{"formula": "AlAu2Y6", "sg": "Immm", "xc": "r²SCAN", "unscreened plasma energy of free electrons [eV]": 1.69, "lowest plasmon [eV]": 12.23, "plasmonic quality −ε1/ε2 at 633 nm": 0.37, "sunlight absorbed by an opaque piece [%]": 42, "daylight through a 10 nm film [%]": 34, "width of hyperbolic range [eV]": 0.00}
{"formula": "C7H6BNO2", "sg": "Fdd2", "xc": "r²SCAN+rVV10", "volume [Å³ per atom]": 9.5}
{"formula": "AuTa2C", "sg": "P63/mmc", "xc": "r²SCAN", "interband ε2 (0.5 eV)": 22, "interband ε2 (0.75 eV)": 24, "interband ε2 (1 eV)": 22, "interband ε2 (1.25 eV)": 23, "interband ε2 (1.5 eV)": 22, "interband ε2 (2 eV)": 19}
{"formula": "Li2Sn(OH)6·2H2O", "sg": "P21/c", "xc": "r²SCAN", "shear modulus [GPa]": 18.9, "Young's modulus [GPa]": 48.2, "Poisson ratio": 0.27, "density [g/cm³]": 2.61, "hydrostatic bulk modulus [GPa]": 33.8, "universal anisotropy index": 0.42}
{"formula": "Ag2In2SiSe6", "sg": "Cc", "xc": "r²SCAN+rVV10 shifted to the HSE06 gap", "refractive index at 589 nm (along b)": 2.89, "refractive index at 589 nm (at 9° from c)": 2.92, "refractive index at 589 nm (nearly perpendicular to the bc plane)": 2.97}
{"formula": "IrNi", "sg": "Pnma", "xc": "r²SCAN", "electrons per atom (filled shells, Ni 3d)": 8.8, "band centre from the Fermi level (filled shells, Ni 3d) [eV]": -2.12, "electrons per atom (filled shells, Ir 5d)": 7.9, "band centre from the Fermi level (filled shells, Ir 5d) [eV]": -3.98}
{"formula": "Sn5Ni3Ca2", "sg": "Ibam", "xc": "r²SCAN", "field gradient Vzz (Ca) [×10²¹ V/m²]": -0.68, "field gradient's asymmetry (Ca)": 0.35, "quadrupole coupling size (Ca) [MHz]": 0.672, "highest NQR line (Ca) [MHz]": 0.142}
{"formula": "NpPO4", "sg": "P21/c", "xc": "r²SCAN", "formation energy [eV per atom]": -3.11}